Simulation summary

Q: What does r²SCAN give for Cs2ThSnS4 (P2/m, no. 10)?
A: The average ε∞ is 5.458 and the directionally averaged long-wavelength refractive index is 2.336.